Relaxed structures from a DFT study of a recoiling Si atom in Si2N2O; sinoite structure, axes c < b < a, bonded to 3 N and 1 O, 200-atom cell at 0 K, 36° from pointing at a bonded neighbour, on a line that passes 0.9 Å from the N atom 3.8 Å ahead

They can include metastable forms, forms that only their symmetry keeps from distorting, and reference structures, such as a clean host or a free molecule. Many lattices were held, and may come from another functional. Learned potentials proposed many of the starting structures, and made any amorphous part.

A supercell after a recoil (80 N, 40 O and 80 Si atoms), relaxed in r2SCAN:
200
Lattice="8.8825 -5.4931 9.7056 -13.3237 2.7465 4.8528 0 -10.9861 -9.7056" pbc="T T T"
O -0.121 -9.791 -7.45
Si -1.686 -10.166 -7.209
N -2.078 -10.321 -5.543
N 1.813 -10.316 -5.545
N -2.624 -7.572 -5.537
O -0.097 -6.666 -5.053
O -0.152 -12.16 -5.049
O -4.582 -9.435 -5.045
Si -1.726 -11.838 -4.793
Si 1.418 -11.82 -4.798
Si -3.022 -9.092 -4.787
Si -1.664 -6.36 -4.787
Si -6.155 -9.098 -4.743
N -2.063 -11.682 -3.115
N 1.802 -11.685 -3.119
N -11.55 -8.942 -3.133
N -6.459 -8.895 -3.069
N -2.643 -8.935 -3.112
N 2.391 -8.944 -3.11
N -10.929 -6.198 -3.121
N -7.076 -6.173 -3.1
N -2.029 -6.202 -3.117
O 4.329 -12.553 -2.617
O -0.127 -9.819 -2.608
O -4.542 -7.015 -2.597
O -0.084 -4.36 -2.608
O -9.009 -9.663 -2.535
Si 2.761 -12.901 -2.358
Si -1.699 -10.173 -2.366
Si 1.442 -10.171 -2.362
Si -7.447 -10.135 -2.373
Si -11.879 -7.429 -2.37
Si -2.988 -7.422 -2.356
Si -6.11 -7.396 -2.338
Si -7.462 -4.686 -2.33
Si -1.633 -4.717 -2.343
N 2.387 -13.064 -0.687
N 6.26 -13.05 -0.687
N -2.054 -10.323 -0.689
N 1.814 -10.321 -0.682
N -7.064 -10.218 -0.656
N -2.597 -7.568 -0.685
N 2.419 -7.578 -0.679
N -6.452 -7.506 -0.656
N -10.933 -4.836 -0.689
N -7.077 -4.792 -0.668
N -2.023 -4.83 -0.68
N 1.839 -4.816 -0.674
N -2.657 -2.071 -0.69
O 4.317 -14.895 -0.189
O -0.124 -12.176 -0.197
O -4.543 -9.391 -0.184
O 4.34 -9.448 -0.172
O -8.989 -6.665 -0.175
O -0.086 -6.697 -0.206
O -4.545 -3.95 -0.189
O -0.142 -1.183 -0.248
Si 1.481 -6.327 0.05
Si 2.745 -14.569 0.099
Si 5.882 -14.559 0.067
Si -1.696 -11.839 0.057
Si 1.445 -11.839 0.068
Si -2.973 -9.078 0.066
Si 2.769 -9.097 0.056
Si -6.106 -9.027 0.08
Si -10.565 -6.346 0.067
Si -7.423 -6.308 0.097
Si -1.65 -6.347 0.07
Si -11.845 -3.59 0.066
Si -6.111 -3.58 0.091
Si -2.98 -3.61 0.077
Si -1.692 -0.827 0.065
N 6.258 -14.426 1.736
N -7.066 -11.659 1.729
N -2.052 -11.685 1.734
N 1.82 -11.691 1.744
N 6.85 -11.686 1.743
N -2.607 -8.929 1.74
N -1.988 -6.191 1.748
N 1.833 -6.197 1.742
N -11.486 -3.454 1.74
N -2.571 -3.452 1.733
N -6.494 -3.418 1.737
N 2.512 -3.438 1.7
N -10.949 -0.7 1.715
N -2.021 -0.698 1.74
N 2.363 -14.438 1.759
N -6.461 -8.906 1.765
N 2.414 -8.945 1.752
N -7.045 -6.165 1.766
N -7.016 -0.688 1.772
O -4.515 -1.608 2.072
O -4.567 -12.587 2.211
O 4.326 -12.571 2.235
O -0.108 -9.818 2.231
O -4.523 -7.047 2.249
O -8.984 -4.356 2.236
O -0.043 -4.301 2.219
O 4.343 -7.035 2.326
Si 1.535 -4.635 2.441
Si -2.991 -12.928 2.477
Si 2.754 -12.943 2.507
Si 5.892 -12.919 2.492
Si -1.681 -10.174 2.486
Si 1.452 -10.189 2.483
Si -7.422 -10.14 2.488
Si -6.095 -7.392 2.508
Si -2.958 -7.412 2.49
Si 2.764 -7.431 2.455
Si -10.546 -4.686 2.491
Si -1.61 -4.668 2.487
Si -7.407 -4.642 2.518
Si -11.828 -1.939 2.501
Si -2.987 -1.938 2.474
Si -6.071 -1.915 2.556
Si -7.492 0.78 2.562
N 1.88 -4.823 4.142
N 2.32 -2.067 4.127
N -10.951 0.69 4.141
N -2.651 -13.053 4.155
N 2.442 -13.022 4.198
N -2.036 -10.317 4.162
N 1.792 -10.309 4.169
N 6.861 -10.317 4.163
N -6.458 -7.552 4.186
N -2.598 -7.572 4.165
N 2.545 -7.536 4.222
N -7.057 -4.807 4.195
N -1.949 -4.82 4.166
N -6.119 -2.098 4.195
N -2.657 -2.1 4.158
N -7.288 0.925 4.213
N 6.105 -7.516 4.25
O -8.96 -1.105 4.264
O -0.121 -12.183 4.645
O -4.548 -9.426 4.646
O -0.069 -6.744 4.63
O 4.336 -3.738 4.635
O 4.329 -9.462 4.723
O -4.489 -4.154 4.757
Si -10.408 -0.822 4.837
Si -1.692 -11.84 4.908
Si 1.44 -11.844 4.933
Si 5.911 -9.157 4.948
Si -6.114 -9.079 4.915
Si -2.979 -9.085 4.909
Si 2.746 -9.147 4.948
Si 4.42 -6.407 4.915
Si -7.413 -6.321 4.916
Si -1.65 -6.347 4.905
Si 1.452 -6.297 4.912
Si -6.033 -3.58 4.915
Si -2.965 -3.629 4.92
Si 2.75 -3.522 4.902
Si -11.889 1.898 4.893
N 6.316 -8.964 6.597
N -2.633 -8.943 6.587
N 2.361 -8.944 6.6
N -7.07 -6.195 6.619
N -2.007 -6.202 6.58
N 1.878 -6.171 6.572
N 6.811 -6.178 6.577
N -6.434 -3.464 6.618
N -2.576 -3.44 6.589
N 2.409 -3.432 6.584
N -7.153 -0.662 6.747
O 4.353 -7.181 6.851
O -0.133 -9.806 7.101
O -4.537 -7.059 7.106
O -0.082 -4.359 7.071
O -4.559 -1.605 7.09
Si -1.7 -10.18 7.343
Si 2.72 -7.451 7.349
Si 5.971 -7.468 7.347
Si -6.1 -7.433 7.334
Si -2.962 -7.425 7.34
Si -7.39 -4.662 7.298
Si -1.657 -4.681 7.335
Si -6.164 -1.865 7.268
Si -3.002 -1.938 7.335
Si -10.544 0.844 7.314
Si 1.484 -4.656 7.359
N -2.582 -7.581 9.007
N 2.463 -7.542 9.016
N -2.021 -4.837 9.005
N 1.841 -4.824 9.02
N 6.811 -4.815 9.009
N -6.498 -2.066 9.02
N -2.639 -2.09 9.017
O -0.07 -6.688 9.527
O -4.555 -4.008 9.479
Si -7.391 -0.751 9.736
Si -1.646 -6.347 9.772
Si 1.494 -6.32 9.82
Si -2.969 -3.612 9.757
Si -6.061 -3.534 9.769
N -2.646 -3.457 11.432
O -0.138 -4.358 11.797
Si -1.675 -4.692 12.184
Si -6.136 -1.895 12.197

A supercell after a recoil (80 N, 40 O and 80 Si atoms), relaxed in r2SCAN:
200
Lattice="8.8825 -5.4931 9.7056 -13.3237 2.7465 4.8528 0 -10.9861 -9.7056" pbc="T T T"
O -0.107 -9.796 -7.459
Si -1.67 -10.182 -7.214
N 1.824 -10.318 -5.552
N -2.056 -10.333 -5.546
N -2.627 -7.598 -5.542
O -0.101 -6.697 -5.066
O -0.139 -12.17 -5.01
O -4.571 -9.485 -5.046
Si 1.431 -11.812 -4.795
Si -6.138 -9.127 -4.752
Si -3.012 -9.111 -4.791
Si -1.671 -6.375 -4.794
N -2.123 -11.685 -3.125
N 1.843 -11.69 -3.127
N -11.529 -8.941 -3.133
N -6.442 -8.929 -3.075
N -2.63 -8.941 -3.117
N 2.384 -8.944 -3.123
N -10.907 -6.194 -3.121
N -7.055 -6.188 -3.111
N -2.017 -6.206 -3.119
O 4.353 -12.63 -2.658
O -0.122 -9.888 -2.651
O -4.529 -7.04 -2.604
O -0.096 -4.338 -2.593
O -9 -9.664 -2.519
Si 2.775 -12.917 -2.36
Si -7.444 -10.158 -2.389
Si -1.7 -10.186 -2.377
Si 1.453 -10.182 -2.372
Si -11.863 -7.422 -2.377
Si -6.097 -7.412 -2.355
Si -2.97 -7.426 -2.36
Si -7.419 -4.676 -2.359
Si -1.657 -4.699 -2.358
N 2.426 -13.073 -0.691
N 6.268 -13.071 -0.686
N -2.024 -10.319 -0.692
N 1.822 -10.33 -0.698
N -7.052 -10.214 -0.654
N -2.583 -7.573 -0.688
N 2.431 -7.585 -0.698
N -6.444 -7.519 -0.671
N -10.917 -4.829 -0.694
N -7.056 -4.807 -0.689
N -2.033 -4.839 -0.689
N 1.868 -4.817 -0.687
N -2.599 -2.096 -0.682
O 4.333 -14.942 -0.226
O -0.09 -12.193 -0.213
O 4.348 -9.479 -0.234
O -4.525 -9.403 -0.178
O -8.981 -6.67 -0.177
O -0.07 -6.68 -0.219
O -4.542 -3.927 -0.189
O -0.103 -1.184 -0.24
Si 2.786 -9.107 0.033
Si 1.504 -6.331 0.036
Si 2.764 -14.598 0.077
Si 5.894 -14.592 0.059
Si -1.651 -11.828 0.056
Si 1.475 -11.848 0.061
Si -2.949 -9.08 0.066
Si -6.079 -9.013 0.083
Si -10.555 -6.34 0.059
Si -7.412 -6.311 0.075
Si -1.637 -6.343 0.061
Si -11.856 -3.595 0.058
Si -6.114 -3.578 0.074
Si -2.971 -3.61 0.074
Si -1.661 -0.856 0.064
N 2.39 -14.458 1.739
N 6.257 -14.455 1.73
N -7 -11.671 1.734
N -2.013 -11.679 1.733
N 1.836 -11.708 1.736
N 6.868 -11.724 1.734
N 2.442 -8.968 1.717
N -2.579 -8.934 1.738
N -7.035 -6.182 1.746
N -1.972 -6.195 1.744
N 1.871 -6.2 1.717
N -11.498 -3.451 1.734
N -2.568 -3.462 1.735
N -6.489 -3.433 1.727
N 2.528 -3.445 1.698
N -10.957 -0.694 1.715
N -1.997 -0.715 1.741
N -6.452 -8.917 1.758
N -7.018 -0.701 1.758
O -4.509 -1.611 2.077
O -4.532 -12.597 2.197
O 4.338 -12.581 2.227
O -0.073 -9.815 2.234
O -4.509 -7.076 2.209
O -8.985 -4.364 2.205
O -0.035 -4.305 2.239
O 4.369 -7.098 2.296
Si 1.542 -4.658 2.421
Si 2.769 -12.96 2.49
Si -2.952 -12.918 2.48
Si 5.901 -12.943 2.485
Si -1.642 -10.168 2.489
Si 1.489 -10.196 2.481
Si -7.393 -10.149 2.498
Si 2.762 -7.462 2.465
Si -6.079 -7.4 2.495
Si -2.941 -7.417 2.483
Si -10.548 -4.685 2.475
Si -7.409 -4.658 2.489
Si -1.609 -4.673 2.49
Si -11.842 -1.933 2.495
Si -6.07 -1.927 2.53
Si -2.977 -1.946 2.466
Si -7.478 0.773 2.533
N 2.361 -7.608 4.132
N 6.328 -7.622 4.142
N 1.902 -4.847 4.125
N 2.354 -2.069 4.132
N -10.915 0.695 4.142
N 2.448 -13.063 4.184
N -2.624 -13.045 4.159
N 6.836 -10.356 4.155
N -2.004 -10.312 4.163
N 1.845 -10.341 4.159
N -6.437 -7.58 4.166
N -2.606 -7.569 4.163
N -7.062 -4.833 4.163
N -1.977 -4.812 4.164
N -6.136 -2.1 4.178
N -2.657 -2.099 4.153
N -7.301 0.925 4.194
O -8.922 -1.086 4.275
Si 4.666 -5.626 4.377
O -0.095 -12.192 4.642
O -4.528 -9.46 4.632
O 4.337 -9.393 4.651
O -0.101 -6.671 4.656
O -4.507 -4.136 4.728
O 4.344 -3.877 4.688
Si -10.39 -0.823 4.829
Si 1.471 -11.85 4.921
Si -1.66 -11.834 4.909
Si -6.09 -9.102 4.91
Si -2.963 -9.089 4.905
Si 2.757 -9.1 4.914
Si 5.913 -9.131 4.917
Si -7.41 -6.355 4.881
Si 1.463 -6.355 4.899
Si -1.673 -6.332 4.914
Si -6.06 -3.6 4.877
Si -2.983 -3.623 4.913
Si 2.644 -3.529 4.919
Si -1.726 -0.862 4.915
Si -11.859 1.903 4.89
N 6.279 -8.957 6.586
N -2.616 -8.942 6.583
N 2.407 -8.936 6.585
N -7.066 -6.253 6.569
N -2.045 -6.19 6.584
N 1.855 -6.187 6.565
N 6.848 -6.215 6.59
N -6.463 -3.494 6.569
N -2.622 -3.433 6.592
N 2.377 -3.443 6.587
N -7.232 -0.704 6.78
O -0.103 -9.81 7.087
O -4.549 -7.082 7.101
O 4.349 -7.089 7.094
O -0.111 -4.356 7.067
Si -6.237 -1.911 7.2
Si -1.67 -10.172 7.338
Si -6.109 -7.468 7.334
Si -2.975 -7.43 7.339
Si 2.767 -7.43 7.35
Si -7.354 -4.743 7.286
Si -1.688 -4.674 7.334
O -4.631 -1.626 7.255
Si -10.535 0.841 7.302
Si 5.913 -7.459 7.363
Si 1.451 -4.697 7.352
Si -3.035 -1.937 7.358
N -2.605 -7.579 9.009
N 2.404 -7.564 9.012
N -2.043 -4.831 9.006
N 1.827 -4.835 9.011
N 6.844 -4.835 9.008
N -6.807 -2.216 9.017
N -2.586 -2.071 9.015
O -0.097 -6.677 9.529
O -4.521 -3.835 9.482
Si -1.668 -6.343 9.769
Si 1.475 -6.34 9.806
Si -6.07 -3.659 9.789
Si -2.926 -3.574 9.769
Si -7.316 -0.693 9.778
N -2.606 -3.444 11.439
O -0.123 -4.364 11.775
Si -1.655 -4.692 12.179
Si -6.088 -1.947 12.203
